amorphous Ga-Zn-O with Ga:Zn = 2:1, O atom (bonded to 1 Ga and 2 Zn; 3.15 Å from the defect) at an O vacancy (charge 0; the missing O was bonded to 1 Ga and 2 Zn; nearest metals Zn at 1.3 Å, Ga at 1.8 Å, Zn at 2.8 Å, Ga at 3.0 Å and Zn at 3.1 Å) by LAK on r²SCAN geometries (remark: such values missed their lab check; a learned potential made the glass; includes a lasting rearrangement of the glass) → ¹⁷O C_Q -4.14 MHz